Simulation summary

Q: What does DFT (PBEsol) give for KCsS in P6₃/mmc?
A: The computed Eg^dir is 1.871 eV.

Q: What does r²SCAN+D3(BJ)-ATM give for CsSrCO₃F in P-6m2 (-0.75% biaxial strain parallel to (11-20))?
A: The static dielectric constant ε0 is 6.4.

Task: estimate the r²SCAN-L result for Ti6Ru2ZnCd3 in I4mm (remark: doubtful: it includes the strain energy of another functional's geometry).
Answer: formation energy per atom -0.20 eV atom⁻¹

Task: estimate the r2SCAN meta-GGA result for CaN2 in I4/mmm (on the lattice of SrN2).
Answer: mean density of states in a window of roughly ±0.2 eV centred on EF 0.508 states/eV per atom, mean magnitude of the group velocity on the Fermi surface 4.843 10⁵ m/s, unscreened plasma energy averaged over polarisation directions 4.750 eV, intraband plasma frequency ωp (E ∥ ab) 3.929 eV, c-axis Drude plasma frequency 6.066 eV and ⟨ρλ⟩ (orientational average) 11.81 10⁻¹⁶ Ω m²

Q: What does RPA@r²SCAN give for TiOs₂Si in Fm-3m?
A: The formation energy per atom is -0.61 eV atom⁻¹.

Task: estimate the PBEsol+DMFT result for Ni₂S in Cmcm.
Answer: highest long-lived on-site d-electron moment in the paramagnetic (PM) phase 0.148 μ_B, max. d-shell μ_inst 1.045 μ_B and ratio of the quasiparticle effective mass to the band mass 1.531

Q: What does r²SCAN+D3(BJ) give for BeO in P4₂/mnm (ε_[100] = +3%, uniaxial) (remark: without LO-TO splitting)?
A: The highest phonon wavenumber at q = 0 (without LO–TO splitting) is 996 cm-1.
When unstrained BeO (bromellite, P63mc) is measured, the highest zone-centre phonon is 1097 cm⁻¹ (Raman).

Q: What does r²SCAN+D3(BJ) give for BaVSbO6 in P312?
A: The volume per atom is 14.7 A^3/atom.

Q: What does r2SCAN meta-GGA give for RaSnCl6 in R-3?
A: The formation energy per atom is -1.81 eV atom⁻¹.

Q: What does Stillinger-Weber (force field) give for Cd₇S₄Se₃ in R3m (remark: without LO-TO splitting)?
A: The highest phonon wavenumber at q = 0 (without LO–TO splitting) is 372 cm-1.

Q: What does SCAN+rVV10 give for AgCuF6 in P312 (+3.6% shear strain between [11-20] and [1-100])?
A: The total magnetic moment per atom is 0.00 μB per atom.

Q: What does HSE06 hybrid DFT give for RbKPtF₆ in P312?
A: The computed Eg^dir is 5.149 eV.

Task: estimate the HSE06 hybrid DFT result for Bi₂Se₃ in R-3c.
Answer: computed bandgap 1.10 eV
Measurements on Bi2Se3 (tetradymite, R-3m) find a band gap of 0.27 eV (298 K).

Task: estimate the rVV10 result for MoV₂S₆ in R-3 (+2.4% uniaxial deformation along [11-20], cell otherwise fixed).
Answer: mean density of states in a window of roughly ±0.2 eV centred on EF 0.691 states/eV per atom, energy relative to the unstrained structure 5.084 meV per atom and tension-positive uniaxial stress 3.566 GPa

Task: estimate the AK13 result for YInSe2 in R-3m (remark: doubtful).
Answer: electron effective mass m* 0.90 m₀

Q: What does DFT (PBEsol) give for Cs₂Au₆Se₃S in Cm?
A: The formation energy per atom is -0.41 eV atom⁻¹.